[PBEsol] Al2Pd [No. 225], Hg-for-Al substitution, 1 in every 32 substituted (remark: doubtful): N(E) within ~0.4 eV of EF = 0.351 states/eV per atom
[mBEEF] BaTeSe2 [No. 99], Bi-for-Se substitution, doped with 3.12% bismuth (remark: doubtful): N(E) within ~0.4 eV of EF = 0.228 states/eV per atom
[SG4] Sc3ZnAl3Si2 [P-62m], (10-10) surface, 17.4 Å film (remark: doubtful: it includes the strain energy of another functional's geometry): specific surface energy = 1.5 J m⁻²
[HSE06] GaPSSe3 [P1], Cl substituting for S, 1 in 6: theoretical maximum gap around the Fermi energy = 1.209 eV, theoretical HOMO-LUMO gap = 1.209 eV, M_tot per cell = 1 μ_B, largest atomic spin magnetic moment = 0.261 μ_B
[SevenNet-0 (machine-learned potential)] ordered Si0.5Sn0.5 [No. 69]: ΔEf = 0.2 eV atom⁻¹
[r²SCAN+D3(BJ)-ATM] ordered W0.4Mo0.6Se2, two-dimensional (2D) nanosheet: electron affinity = 3.9 eV
[PET-OMat-S (machine-learned potential)] Cu5Au6Ni [No. 71], (001) surface plane, t_film = 6.0 Å: specific surface energy = 1.1 J m⁻²
[r²SCAN] CdSiP2 [No. 122], Cr-for-Cd substitution, 1 in every 10 substituted: energy of substitution = 0.4 eV
[r²SCAN] AlPtCa [No. 62], (100) surface plane, t_film = 3.5 Å: E_vac − EF = 3.6 eV
[HSE06] NiPt5Co4 [No. 123]: theoretical bandgap energy = 0.0 eV
[r²SCAN] O3-CoNaO2 [No. 166], (11-20) surface plane, t_film = 4.3 Å (remark: doubtful: the run may have ended in a false, metastable or unconverged electronic or spin state): electron affinity = 4.4 eV
[LDA] AlZr4N3 [No. 194], neutral antisite Al on the N sublattice (site 2 of 2), supercell of 48 atoms: N(E) within ~0.4 eV of EF = 0.289 states/eV per atom
[rVV10] VW2TaS8 [P3m1], neutral W vacancy (site 1 of 2), 36-atom cell: mean outward relaxation of the nearest neighbours around the defect = 0.020 Å, displacement d_max of the most displaced host atom = 0.336 Å
[r²SCAN+SOC] La2Rh2Au [Cmmm], (110) surface, 3.8 Å film: E_vac − EF = 2.7 eV
[r²SCAN+rVV10] Al4CoSc2Ge2 [No. 139], Si-for-Ge substitution, 1 in every 8 substituted: energy of substitution = 0.2 eV
[AM05] CaCu2Al2 [P4/nmm], (100) surface, 8.3 Å film (remark: doubtful): N(E) within ~0.2 eV of EF = 0.534 states/eV per atom